Simulation summary

crystal; space group; theory; result; experiment
Br6In2Th; C2/c, no. 15; r2SCAN+rVV10; "crystal density 5.49 g/cm^3; E_hull (compound itself excluded from the hull) -2 meV atom⁻¹; cohesion energy 3.72 eV per atom"; -
Fe2NbP2; Pnma, no. 62; r²SCAN; "crystal density 7.25 g/cm^3; E_hull (compound itself excluded from the hull) 146 meV atom⁻¹; cohesion energy 5.01 eV per atom; total density of states (TDOS) at EF 0.32 per eV per atom"; -
Al2NiYb; Cmcm, no. 63; r²SCAN; "crystal density 6.75 g/cm^3; E_hull (compound itself excluded from the hull) -29 meV atom⁻¹; cohesion energy 4.05 eV per atom; total density of states (TDOS) at EF 1.26 per eV per atom"; -
Ir3Si2; P-3m1, no. 164; r²SCAN; "crystal density 14.90 g/cm^3; E_hull (compound itself excluded from the hull) -66 meV atom⁻¹; cohesion energy 6.82 eV per atom; total density of states (TDOS) at EF 0.20 per eV per atom"; Ir3Si2 (hexagonal, P63/mmc): density = 15.22 g/cm³